Computed values

Q: What does r2SCAN on HSE06 geometries give for a Ca-for-Al substitution adjacent to a N-for-O substitution (CaAl–NO) in alpha-alumina (R-3c, no. 167) (+1 charge state, S = 1/2, symmetry close to C1) (remark: this charge is never the stable one)?
A: The integrated spin density summed over all Al sites is 0.03 electrons, the integrated spin density summed over all Ca sites is 0.00 electrons, the integrated spin density summed over all N sites is 0.58 electrons and the integrated spin density summed over all O sites is 0.40 electrons.